formula, case, functional, remark, result
amorphous indium gallium zinc oxide with an atomic ratio of In:Ga:Zn = 1:3:6, "O atom (neighbours Ga at 1.86 Å (which has 4 O), Ga at 1.98 Å (4 O), Zn at 2.06 Å (4 O), Zn at 2.08 Å (4 O); 3.01 Å from the defect) at an O vacancy (charge 0; the missing O was bonded to 2 Ga and 1 Zn; nearest metals Ga at 1.3 Å, Ga at 1.7 Å, Zn at 2.3 Å, Ga at 3.1 Å and Zn at 3.1 Å), spectral broadening 1 eV, measured ZnO peak used as the energy calibration standard", LAK with a full core hole on r2SCAN geometries, such values missed their lab check; a learned potential made the glass, "rising-edge energy at 0.25 Mb in the O K-edge absorption spectrum 532.95 eV; E_centroid (O K-edge XAS, 528–548 eV) 538.52 eV; energy of the 1st of 2 peaks in the oxygen K-edge X-ray absorption spectrum 534.5 eV; O K-edge absorption peak energy (2nd of 2 peaks) 538.3 eV"
non-crystalline InGaZnO₄, "O atom (neighbours Ga at 1.88 Å (which has 4 O), Zn at 2.06 Å (6 O), Ga at 2.15 Å (5 O), In at 2.18 Å (5 O)), no defects, quench #7, broadening = 1 eV, energy calibrated to expt. ZnO peak", r2SCAN with a full core hole, such values missed their lab check; a learned potential made the glass, "rising-edge energy at 0.25 Mb in the O K-edge absorption spectrum 531.99 eV; E_centroid (O K-edge XAS, 528–548 eV) 538.72 eV; energy of the 1st of 3 peaks in the oxygen K-edge X-ray absorption spectrum 533.7 eV; O K-edge absorption peak energy (2nd of 3 peaks) 537.1 eV; O K-edge XANES peak position (peak 3 of 3) 539.4 eV"